Simulation summary

Within r2SCAN+D3(BJ), Ca2SOCl2 (C2, #5) is found to have a formation enthalpy of -2.37 eV per atom. cubic SrTiO3 (ε_biax = -2.4% in the (111) plane) was studied in DD-r2SCANH, where its theoretical band-gap energy equals 3.77 eV. Experiment gives unstrained SrTiO3 (cubic perovskite, Pm-3m) a band gap of 3.18 eV.